DFT results

Calculations on IrSe2 [P-1] with r2SCAN+rVV10 shifted to the HSE06 gap yield a n(0) of 3.77, an ε$_{inf}$ of 14.2, a 589 nm refractive index of 4.40, an optical birefringence (λ → ∞) of 0.729, a birefringence (λ = 589 nm) of 1.779 and a photon energy hν at the 1 per micron onset of direct absorption of 1.07 eV. Calculations on C$_{7}$H$_{17}$Cl$_{3}$NOTa [P$\bar{1}$, No. 2] with r2SCAN+rVV10 shifted to the HSE06 gap yield a n(0) of 1.71, an ε$_{inf}$ of 2.92, a 589 nm refractive index of 1.74, an optical birefringence (λ → ∞) of 0.073, a birefringence (λ = 589 nm) of 0.086 and an Abbe number of 28.